Relaxed structures from a DFT study of an N vacancy near the interface of amorphous Al2O3 on amorphous Si3N4

They can include metastable forms and reference structures, such as a clean host or a free molecule. Learned potentials proposed many of the starting structures, and made any amorphous part.

A periodic cell (Al52N71O78Si54, charge -1), relaxed in HSE06:
255
Lattice="11 0 0 0 11 0 0 0 22.616" pbc="T T T"
Si 0.868 6.191 0.138
Si 5.815 1.122 0.231
N 6.571 2.663 0.183
O 0.114 4.725 0.22
N 4.484 4.838 0.217
N 10.72 1.907 0.404
O 10.981 7.5 0.492
N 0.099 10.208 0.455
Si 5.946 4.175 0.714
Si 10.101 8.863 0.731
N 2.269 3.216 0.771
Al 1.991 9.886 0.771
Al 8.803 2.354 0.968
O 8.584 0.55 1.102
Si 3.15 1.734 1.081
N 2.192 6.046 1.175
N 1.939 0.611 1.319
Si 3.131 4.616 1.256
Si 3.326 7.323 1.435
N 6.877 9.153 1.422
Si 0.274 0.635 1.522
N 8.738 5.956 1.624
N 6.046 0.592 1.821
N 2.518 8.695 2.038
Si 7.475 10.711 2.005
N 6.354 4.626 2.284
N 9.509 8.909 2.294
N 4.736 6.998 2.387
N 4.008 1.884 2.556
Si 5.928 8.321 2.599
N 8.828 3.145 2.661
Si 8.058 4.691 2.655
Si 8.811 7.322 2.679
N 3.636 4.496 2.949
Si 4.869 0.401 3.072
N 10.898 0.302 3.152
Si 5.075 5.445 3.159
N 4.857 9.566 3.191
N 7.215 7.423 3.389
Si 3.201 9.299 3.495
Si 9.676 10.08 3.596
N 8.082 10.768 3.638
Si 3.316 2.959 3.712
N 2.836 10.988 3.895
N 1.604 2.598 3.969
N 9.8 6.91 3.958
Si 1.288 0.892 4.065
Si 8.795 3.191 4.443
N 8.148 4.841 4.381
Si 0.423 6.26 4.525
N 5.611 0.748 4.557
Si 7.259 6.298 4.725
N 5.626 5.678 4.78
Si 7.219 0.432 4.983
Si 0.604 3.754 4.984
N 10.025 9.389 5.139
N 2.774 8.851 5.157
N 7.692 2.167 5.303
N 3.981 2.814 5.338
Si 9.495 7.716 5.427
N 10.191 2.88 5.495
Si 2.701 10.538 5.592
N 1.125 0.24 5.668
Si 4.881 1.427 5.894
N 7.808 7.35 5.997
N 10.63 6.745 6.151
N 7.221 10.267 6.329
Si 10.848 10.361 6.325
Si 5.182 5.538 6.408
N 1.467 3.807 6.517
Si 2.975 7.847 6.497
N 3.792 0.327 6.614
Si 3.132 3.471 6.688
N 4.653 7.246 6.719
Si 7.187 2.907 6.796
N 9.73 0.499 7
Si 7.302 8.605 7.036
Si 10.034 2.174 7.135
N 3.791 4.961 7.08
N 6.042 1.654 7.182
N 6.286 4.392 7.243
N 1.923 6.785 7.371
Si 8.352 10.695 7.547
Si 0.246 6.557 7.642
N 0.473 9.433 7.626
N 8.624 2.873 7.823
N 8.775 9.036 7.776
N 3.245 9.011 7.861
N 3.468 2.547 8.117
Si 3.522 0.856 8.214
Si 0.871 3.957 8.152
Si 4.606 8.013 8.233
Si 2.987 5.84 8.302
N 0.258 2.397 8.462
N 10.704 5.112 8.505
N 6.242 8.4 8.533
Si 10.184 8.893 8.632
Si 1.856 9.66 8.627
N 2.051 0.333 8.824
Si 6.268 1.145 8.82
Si 6.047 4.092 9.013
N 10.669 7.397 9.024
N 7.623 0.097 9.059
N 2.154 4.61 9.105
N 4.771 0.514 9.367
N 3.893 6.897 9.414
Si 8.296 3.257 9.47
N 6.7 2.583 9.57
Si 3.273 3.437 9.595
N 7.519 4.835 9.571
Si 1.193 1.555 9.67
N 4.678 4.328 9.996
Si 10.597 6.05 9.983
N 9.965 9.85 9.978
Si 6.243 8.453 10.261
N 1.644 9.168 10.271
Si 8.417 10.358 10.421
N 2.361 2.447 10.632
Al 3.117 8.147 10.684
N 9.353 3.082 10.818
N 4.754 9.129 10.835
Si 7.671 5.74 10.907
O 6.332 6.769 10.863
Si 4.615 10.869 10.925
N 0.309 0.868 10.997
Al 4.589 5.836 11.03
O 9.237 6.136 10.978
Si 0.343 10.076 10.961
O 0.735 5.942 11.095
N 7.517 9.065 11.184
Si 9.863 1.621 11.569
N 8.685 0.444 11.683
O 3.296 0.1 11.946
O 3.461 6.936 11.947
N 5.7 0.465 12.107
Al 2.658 1.757 12.309
Al 9.249 4.052 12.392
O 7.656 4.972 12.444
O 0.032 9.608 12.435
O 4.965 5.189 12.805
Al 0.951 5.815 12.788
Al 7.367 0.32 12.879
Al 7.308 8.479 12.956
O 3.995 2.778 13.082
O 9.848 2.357 13.183
O 10.568 4.734 13.273
Al 5.359 1.769 13.423
O 1.986 4.446 13.359
Al 4.723 10.262 13.353
Al 4.316 7.272 13.479
O 6.178 7.255 13.484
O 1.442 1.706 13.717
O 1.149 7.198 13.739
Al 9.941 9.741 13.697
Al 6.494 5.501 13.815
O 8.885 8.283 13.796
O 7.092 1.786 13.924
Al 0.615 3.361 13.907
Al 3.682 4.414 13.931
O 3.951 8.879 13.924
O 6.629 9.866 13.869
O 8.753 10.921 14.254
O 4.482 0.599 14.466
Al 8.802 1.721 14.841
O 3.819 6.181 14.78
O 0.266 9.871 14.898
Al 0.873 8.211 15.036
Al 0.996 0.54 15.052
O 5.96 4.287 15.148
O 7.866 5.975 15.084
Al 8.813 7.433 15.392
O 8.748 3.424 15.498
Al 7.472 10.269 15.537
O 10.502 1.267 15.713
O 0.552 3.569 15.684
O 3.39 3.692 15.654
O 10.518 7.402 15.965
O 2.336 0.126 16.105
Al 4.262 0.254 16.181
Al 7.468 4.574 16.18
Al 3.091 6.768 16.236
O 2.19 8.288 16.208
O 8.096 8.777 16.322
O 8.165 0.87 16.431
O 6.031 10.7 16.41
Al 4.951 3.462 16.495
O 1.743 5.685 16.585
Al 10.071 3.568 16.653
Al 1.973 3.934 16.681
O 4.872 1.76 16.877
Al 0.158 6.289 17.184
Al 6.606 1.295 17.282
O 6.805 3.188 17.342
O 9.779 5.184 17.332
Al 2.329 9.727 17.274
Al 9.905 0.808 17.356
O 6.783 5.669 17.556
O 4.136 6.82 17.649
O 3.985 10.114 17.583
O 9.593 2.488 17.973
O 9.563 10.186 18.042
O 4.536 4.153 18.083
Al 5.834 6.966 18.224
Al 8.199 8.955 18.211
O 1.49 3.414 18.299
O 6.345 8.603 18.288
O 0.473 0.801 18.36
O 1.337 9.274 18.61
Al 5.4 10.089 18.649
Al 6.294 4.319 18.733
O 6.681 0.372 18.831
O 0.814 6.439 18.796
O 8.953 7.431 18.802
Al 3.645 6.221 19.291
Al 10.958 10.282 19.281
Al 1.458 1.91 19.42
Al 9.157 5.762 19.368
Al 9.199 3.144 19.535
Al 3.997 3.365 19.641
O 7.9 4.452 19.584
O 3.244 1.788 19.7
O 10.328 4.475 19.758
O 5.356 6.157 19.825
Al 1.083 4.808 19.914
Al 1.258 7.819 19.858
O 2.925 4.788 19.96
O 3.071 7.716 19.998
O 8.005 9.442 20.039
O 5.682 3.411 20.167
O 4.491 10.157 20.166
Al 7.879 0.267 20.3
O 8.087 2.062 20.332
O 10.838 8.769 20.39
O 9.778 0.249 20.455
Al 9.184 8.175 20.599
O 1.384 0.518 20.701
O 1.016 3.133 20.902
Al 3.297 0.338 20.973
O 1.123 6.309 21.145
O 9.05 6.44 21.071
Al 7.197 3.377 21.204
Al 4.083 8.701 21.187
O 5.908 8.095 21.471
Al 10.922 0.488 21.71
O 6.73 0.037 21.797
Al 5.314 6.337 21.849
O 2.84 9.754 21.889
O 8.775 3.699 22.232
O 6.807 5.234 22.175
Al 7.03 9.227 22.242
O 8.842 8.778 22.277
N 4.165 1.183 22.412
Al 8.676 5.451 22.5
O 3.916 7.452 22.498
Si 0.775 3.235 22.562

A periodic cell (Al104N143O156Si108, charge +3), relaxed in HSE06:
511
Lattice="11 11 0 -11 11 0 0 0 22.616" pbc="T T T"
Si 0.866 6.197 0.141
Si 0.849 17.198 0.127
O 0.088 4.745 0.248
Si 5.814 12.135 0.2
N -4.454 13.674 0.214
N 6.602 13.684 0.174
O 0.085 15.739 0.218
N 4.451 15.845 0.208
N 4.495 4.847 0.29
Si -5.223 12.136 0.259
N -0.309 1.941 0.356
N -0.285 12.915 0.42
N 0.122 21.262 0.433
O 0.003 7.511 0.517
N 0.111 10.227 0.46
O 0.013 18.541 0.494
Si -0.873 8.875 0.717
Si 5.916 15.199 0.678
Si -0.868 19.894 0.69
Al -2.337 2.391 0.834
N 2.231 3.223 0.828
Al 1.998 9.902 0.761
N 2.249 14.214 0.775
Si -5.028 15.198 0.755
Al -9.02 9.959 0.863
Al -2.201 13.356 0.971
O -2.421 11.559 1.113
O 8.637 11.577 1.101
Si 3.152 12.745 1.07
N 2.171 6.033 1.214
Si -7.895 12.755 1.156
Si 3.093 15.617 1.249
N 2.162 17.048 1.178
Si 3.127 4.618 1.288
Si 3.301 7.317 1.405
N 6.898 9.133 1.366
N -4.105 9.154 1.35
N 1.959 11.613 1.357
Si 3.276 18.327 1.401
Si 0.107 0.677 1.488
Si 0.291 11.651 1.522
N -2.27 6.025 1.589
N -9.161 11.677 1.677
N -2.238 17.029 1.653
N -4.971 11.573 1.838
N 6.085 11.595 1.784
N 2.508 8.691 2.024
Si -3.533 10.705 1.983
Si 7.499 10.694 1.953
N -8.499 8.701 2.068
N -1.504 19.992 2.242
N -1.466 8.917 2.296
N -4.585 15.66 2.337
N 6.299 15.676 2.271
N -6.318 7.012 2.364
N 4.692 7.017 2.391
N -2.334 3.226 2.524
Si -3.03 4.803 2.527
Si -5.098 8.332 2.482
Si 5.87 8.355 2.526
N 4.046 12.89 2.535
Si -2.248 7.402 2.628
N -6.955 12.896 2.579
Si -2.343 18.479 2.605
N -2.182 14.159 2.685
Si -2.865 15.738 2.656
N 3.601 15.488 2.947
N 3.654 4.52 3.005
Si 4.916 11.427 3.039
N -0.176 0.356 3.14
Si -6.137 11.362 3.094
Si 4.994 16.465 3.128
Si 5.105 5.481 3.158
N -6.088 9.53 3.187
N 4.871 9.608 3.157
N -0.078 11.292 3.157
N -3.847 7.456 3.299
N 7.097 7.468 3.344
Si -7.72 9.216 3.501
Si 3.223 9.292 3.456
Si -1.303 10.101 3.576
Si 9.67 10.119 3.573
N -2.906 10.757 3.632
N 8.073 10.765 3.606
Si -9.543 11.751 3.702
Si 3.349 13.936 3.705
Si -7.562 13.97 3.734
N 1.7 2.512 3.909
N -7.989 10.93 3.881
N 2.887 10.953 3.903
N -1.31 6.974 3.991
N 1.682 13.481 3.986
N -1.477 18.22 4.018
Si 1.347 11.809 4.053
N 0.361 15.904 4.113
Si -2.285 3.231 4.217
N -2.85 4.991 4.356
Si -2.139 14.106 4.438
N -2.575 15.982 4.439
N 5.683 11.833 4.517
N -5.378 11.714 4.571
Si -3.929 6.475 4.671
Si -0.835 16.819 4.668
Si -3.768 17.418 4.707
N -0.708 3.872 4.81
N -5.436 5.692 4.758
N -5.311 16.632 4.789
Si -1.214 5.539 4.871
Si 7.256 11.439 4.947
Si -3.766 11.424 4.974
Si 0.708 14.556 4.976
Si 0.8 3.232 5.101
N -8.236 8.816 5.146
N 2.773 8.778 5.103
N -0.932 9.404 5.129
N -0.977 20.528 5.158
N -3.316 13.188 5.294
N 7.93 13.195 5.313
N 4.03 13.821 5.335
N -7.004 13.754 5.377
Si -1.581 7.855 5.495
N -9.818 11.279 5.485
N -0.765 13.788 5.494
Si -8.265 10.53 5.564
Si 2.755 10.478 5.593
Si -1.642 18.965 5.561
N 1.183 11.186 5.674
N -3.319 7.452 5.923
Si -6.088 12.361 5.925
Si 4.92 12.434 5.879
N -3.34 18.466 5.981
N -0.807 6.48 6.244
N -0.708 17.691 6.189
N -3.776 10.284 6.336
N 7.25 10.312 6.303
Si -0.113 10.363 6.337
Si -0.033 21.431 6.269
Si 5.166 5.489 6.406
Si 5.19 16.53 6.419
Si 2.934 7.81 6.471
N 1.503 14.739 6.513
Si 2.979 18.843 6.509
N 1.414 3.546 6.599
N -7.208 11.289 6.645
N 3.869 11.286 6.593
N -6.343 7.236 6.729
N 4.593 7.182 6.723
Si 3.168 14.443 6.694
Si 3.184 3.366 6.753
Si -3.813 13.891 6.813
Si 7.281 13.914 6.81
N 3.712 4.92 7
N -1.247 11.472 7.004
N 9.814 11.532 7.039
Si -3.774 8.639 7.059
Si 7.216 8.651 7.068
N 6.14 12.657 7.132
N 3.823 15.933 7.103
N 1.811 6.685 7.22
N -4.944 12.626 7.199
Si -0.955 13.143 7.154
N 6.361 15.393 7.227
N 1.88 17.726 7.24
N -4.748 15.364 7.261
Si -2.617 10.666 7.54
Si 8.391 10.672 7.501
Si 0.147 6.431 7.611
N 0.457 9.373 7.607
Si 0.195 17.502 7.558
N 0.518 20.474 7.575
N -2.199 8.97 7.674
N 8.82 9.004 7.651
N 3.186 8.965 7.804
N -2.367 13.862 7.815
Si -0.986 1.904 7.907
N -2.299 2.892 7.943
N -7.767 8.976 7.868
N 3.531 13.51 8.106
Si 0.874 14.92 8.139
Si 2.939 5.827 8.244
Si 4.558 7.988 8.222
Si 3.546 11.817 8.195
N -7.501 13.498 8.185
Si 0.867 3.883 8.295
Si -6.407 7.981 8.264
Si -7.428 11.801 8.264
Si 2.947 16.825 8.272
N -0.318 5.016 8.548
N 6.193 8.43 8.515
N 0.261 13.366 8.458
N -0.293 16.089 8.472
N -4.772 8.391 8.553
Si -0.828 8.838 8.617
Si 1.832 9.634 8.616
Si -0.78 19.891 8.572
Si -9.131 9.636 8.654
N 0.335 2.337 8.804
N 2.062 11.303 8.785
Si -4.698 12.109 8.84
Si 6.289 12.116 8.786
N -8.897 11.301 8.909
N -0.278 18.398 8.941
N -0.345 7.325 8.967
N -3.353 11.041 9.045
N 7.682 11.091 9.008
Si -4.927 15.07 9.039
Si 6.041 15.081 9.015
N 2.181 4.568 9.1
N 2.154 15.574 9.076
N 4.809 11.462 9.33
N 3.822 6.877 9.373
N -6.185 11.472 9.4
N 3.844 17.866 9.402
N 6.697 13.556 9.547
Si -2.679 14.244 9.478
Si -2.751 3.277 9.618
N -3.507 4.823 9.633
N -4.273 13.556 9.575
Si 3.278 14.407 9.583
N -3.459 15.816 9.567
Si 3.319 3.418 9.652
Si 1.2 12.517 9.663
Si 1.351 1.45 9.926
Si -0.397 17.071 9.943
N -1.024 20.883 9.891
Si -0.427 6.038 10.011
N -1.06 9.776 9.964
N -6.298 15.331 10
N 4.678 15.304 9.991
N 1.619 9.131 10.247
Si -4.777 8.435 10.294
Si 6.218 8.437 10.259
N 1.621 20.119 10.276
Si -2.588 10.32 10.436
Si 8.425 10.332 10.41
N 2.363 13.416 10.608
Al -7.902 8.105 10.71
Al 3.091 8.123 10.696
O 6.32 6.755 10.812
N -6.274 9.098 10.83
N 4.727 9.103 10.8
N -8.54 13.448 10.751
N -1.628 14.07 10.818
N -1.658 3.054 10.9
O -4.69 6.754 10.868
Si 4.614 10.849 10.916
Si -3.302 16.755 10.884
O -1.775 17.253 10.882
Si -3.331 5.757 10.957
O -1.79 6.218 10.953
Si 0.319 10.034 10.952
Si -6.38 10.839 10.973
N 0.295 11.821 10.963
Si 0.308 20.987 10.979
N 0.342 0.784 11.139
Al 4.604 5.818 11.059
O 0.727 5.91 11.092
N 7.512 9.049 11.148
Al 4.583 16.792 11.058
O 0.73 16.949 11.06
N -3.503 9.05 11.207
Si -1.131 1.576 11.647
Si -1.133 12.596 11.562
N -2.318 11.427 11.667
N 8.681 11.411 11.668
O 3.459 6.911 11.938
O 3.286 11.095 11.9
O -7.711 11.096 11.957
O 3.456 17.896 11.955
N -5.294 11.436 12.147
N 5.702 11.442 12.094
Al 2.663 12.745 12.303
O -0.002 9.563 12.417
Al -8.248 12.753 12.438
Al -1.761 14.989 12.429
O -3.304 15.996 12.419
O -0.129 20.391 12.361
Al -1.774 3.972 12.528
O -3.315 4.978 12.477
O 4.987 5.186 12.8
Al 0.972 5.797 12.793
O 4.98 16.152 12.798
Al 0.95 16.803 12.761
Al 7.313 8.47 12.949
Al -3.61 11.301 12.896
Al 7.367 11.31 12.884
Al -3.692 8.463 12.989
O 3.995 13.764 13.062
O -1.183 2.293 13.232
O -1.16 13.323 13.176
O -6.94 13.789 13.153
O -0.425 15.712 13.246
O -0.391 4.678 13.281
O 1.995 15.438 13.329
O 2.04 4.459 13.377
O 6.176 7.251 13.448
Al -6.228 10.241 13.426
Al 4.747 10.25 13.369
Al 5.358 12.761 13.415
O -4.838 7.244 13.48
Al -6.699 7.266 13.489
Al 4.318 7.268 13.475
Al -5.6 12.755 13.477
O 1.153 7.19 13.725
Al -1.055 9.716 13.71
O 1.438 12.7 13.698
O 1.18 18.175 13.724
Al -1.075 20.7 13.708
O 1.477 1.726 13.769
Al -4.52 5.499 13.839
O -2.119 8.265 13.813
Al -4.486 16.505 13.809
O -2.144 19.26 13.815
O -7.065 8.871 13.921
O 3.936 8.874 13.889
O -4.372 9.849 13.902
O 6.624 9.856 13.861
O -3.877 12.775 13.93
O 7.095 12.784 13.904
Al 0.639 14.363 13.905
Al 3.682 15.398 13.927
Al 0.706 3.386 13.969
Al 3.737 4.429 13.982
O -2.245 10.902 14.254
O 8.749 10.901 14.252
O -6.522 11.595 14.495
O 4.483 11.593 14.458
O 3.844 6.187 14.79
O 3.834 17.162 14.783
O 0.308 20.872 14.818
O 0.282 9.866 14.881
Al -2.183 12.707 14.853
Al 8.808 12.702 14.858
Al 0.887 8.205 15.025
Al 0.995 11.539 15.046
Al 0.894 19.2 15.008
O -3.144 5.976 15.096
Al -9.997 11.534 15.078
O -5.054 15.277 15.139
O 5.954 15.278 15.149
O -3.147 16.965 15.082
Al -2.188 7.429 15.417
Al -2.192 18.417 15.406
O -2.249 3.433 15.482
Al 7.467 10.254 15.544
O -2.255 14.424 15.488
Al -3.525 10.267 15.563
O 3.376 14.674 15.641
O -0.494 1.248 15.727
O 0.562 3.577 15.729
O 3.389 3.7 15.686
O -0.501 12.254 15.715
O 0.549 14.564 15.679
O -0.474 18.412 15.946
O -0.474 7.405 15.958
O -8.665 11.118 16.132
O 2.334 11.134 16.103
Al -3.546 4.573 16.185
Al 3.104 6.776 16.244
O 2.2 8.291 16.199
Al -6.745 11.256 16.217
Al 4.252 11.257 16.179
Al -3.543 15.566 16.181
Al 3.094 17.757 16.235
O 2.195 19.28 16.198
O -2.91 8.773 16.344
O 8.089 8.764 16.332
O -4.972 10.703 16.425
O 6.025 10.693 16.409
O -2.837 11.866 16.436
O 8.16 11.871 16.426
Al -6.049 14.459 16.518
Al 4.936 14.457 16.484
O 1.753 5.699 16.604
Al -0.935 14.584 16.646
O 1.744 16.68 16.58
Al -0.942 3.595 16.656
Al 1.986 3.951 16.724
Al 1.968 14.93 16.681
O -6.134 12.76 16.905
O 4.874 12.758 16.869
Al 0.166 6.309 17.186
Al 0.164 17.298 17.169
O -1.232 5.212 17.348
Al -8.666 9.704 17.278
Al 2.32 9.731 17.266
Al -4.397 12.294 17.293
Al 6.601 12.297 17.271
O 6.81 14.19 17.34
O -1.225 16.201 17.327
Al -1.106 11.815 17.364
Al 9.896 11.823 17.368
O -4.199 14.19 17.35
O -4.232 5.682 17.564
O -7.018 10.109 17.611
O 3.975 10.119 17.582
O -4.214 16.67 17.564
O 4.143 6.827 17.658
O 4.119 17.838 17.663
O -1.417 2.506 17.964
O 9.527 10.197 18.049
O -1.42 13.501 17.963
O -1.481 10.207 18.086
O -6.463 15.164 18.099
O 4.529 15.154 18.066
Al -5.184 6.979 18.237
Al 5.836 6.968 18.229
Al -2.831 8.97 18.227
Al 8.174 8.956 18.214
O 1.497 3.434 18.336
O -4.667 8.616 18.325
O 6.339 8.608 18.299
O 1.48 14.425 18.306
O 0.457 0.812 18.394
O 0.455 11.809 18.37
O 1.313 9.28 18.594
Al 5.392 10.098 18.636
O 1.305 20.271 18.591
Al -5.615 10.103 18.686
Al -4.706 15.325 18.745
Al 6.282 15.319 18.711
O 0.793 6.449 18.81
O -2.052 7.469 18.813
O 6.686 11.377 18.821
O 0.809 17.446 18.789
O -2.056 18.448 18.821
O -4.318 11.379 18.85
Al -1.835 5.777 19.328
Al 3.644 6.239 19.296
Al -0.051 10.293 19.286
Al 3.609 17.266 19.303
Al -0.072 21.267 19.251
Al 1.466 1.926 19.431
Al 1.448 12.917 19.421
Al -1.848 16.771 19.367
Al -1.806 3.163 19.525
Al -1.813 14.159 19.519
O -3.112 4.469 19.579
Al 3.976 14.387 19.622
O -3.108 15.467 19.605
O -7.749 12.811 19.727
O 3.235 12.803 19.697
Al -7.005 14.39 19.653
O -0.677 4.483 19.761
O -5.682 6.183 19.844
O 5.353 6.165 19.842
Al 1.254 7.838 19.847
O -0.684 15.482 19.761
Al 1.083 4.822 19.911
Al 1.073 15.809 19.896
Al 1.234 18.824 19.851
O 2.93 4.812 19.981
O 3.062 7.737 19.99
O 2.914 15.811 19.954
O 3.04 18.765 20.015
O -3.049 9.449 20.134
O 7.965 9.441 20.089
O -6.541 10.195 20.199
O 4.497 10.174 20.163
O -5.322 14.428 20.195
O 5.663 14.433 20.163
Al -3.128 11.3 20.311
Al 7.871 11.286 20.272
O 8.09 13.078 20.339
O -0.153 8.79 20.407
O 9.759 11.248 20.433
O -2.903 13.088 20.362
O -0.169 19.788 20.397
O -1.239 11.252 20.472
Al -1.804 8.191 20.597
Al -1.817 19.177 20.593
O 1.382 11.529 20.71
O -9.597 11.571 20.748
O 1.03 3.171 20.922
O 1.003 14.142 20.907
O -1.943 6.459 21.044
Al -7.712 11.38 20.992
Al 3.3 11.356 20.954
O 1.103 17.314 21.14
O -1.949 17.45 21.084
O 1.127 6.313 21.159
Al -6.957 8.746 21.215
Al 4.078 8.711 21.173
Al -3.812 14.387 21.226
Al 7.182 14.415 21.154
O -5.142 8.123 21.476
O 5.881 8.102 21.473
Al -0.095 0.519 21.662
Al -0.084 11.503 21.707
Al 5.308 6.34 21.836
Al -5.72 6.365 21.806
O -4.31 11.087 21.804
O 6.741 11.07 21.788
O 2.861 9.776 21.895
O -8.156 9.825 21.99
Al 7.047 9.241 22.149
Al -3.952 9.256 22.137
O -2.243 3.754 22.184
O -4.216 5.273 22.183
O -4.194 16.264 22.218
O -2.134 8.767 22.29
O -2.252 14.72 22.299
O -2.137 19.794 22.271
Al -2.332 5.495 22.447
N 4.168 12.211 22.401
O 3.885 7.434 22.478
O -7.133 7.463 22.485
N -6.907 12.186 22.495
Al -2.313 16.477 22.515
Si 0.758 3.269 22.56
Si 0.757 14.25 22.56
